DFT results

1. HPC-Bi₂O₃, valence-band holes: r2SCAN+SOC (S²σ/τ)_max at T = 300 K 13 ×10¹⁰ W/(m K² s), (S²σ/τ)_max at T = 600 K 19 ×10¹⁰ W/(m K² s), (S²σ/τ)_max at T = 900 K 25 ×10¹⁰ W/(m K² s)
2. Ag3(NO3)2(N3) in Cmc21, holes: HSE06+SOC (S²σ/τ)_max at T = 300 K 14 ×10¹⁰ W/(m K² s), (S²σ/τ)_max at T = 600 K 24 ×10¹⁰ W/(m K² s), (S²σ/τ)_max at T = 900 K 26 ×10¹⁰ W/(m K² s)
3. ordered AlSb₀.₅As₀.₅ in I4̄2d, valence-band holes: r2SCAN+SOC maximum power factor per unit relaxation time (PF/τ) for Seebeck magnitudes ≥ 100 μV/K at 300 K 7.0 ×10¹⁰ W/(m K² s), maximum power factor per unit relaxation time (PF/τ) for Seebeck magnitudes ≥ 100 μV/K at 600 K 27 ×10¹⁰ W/(m K² s)
4. Tl₂AlF₅ in Cmcm, valence-band holes: HSE06+SOC (S²σ/τ)_max at T = 300 K 6.4 ×10¹⁰ W/(m K² s), (S²σ/τ)_max at T = 600 K 17 ×10¹⁰ W/(m K² s), (S²σ/τ)_max at T = 900 K 26 ×10¹⁰ W/(m K² s)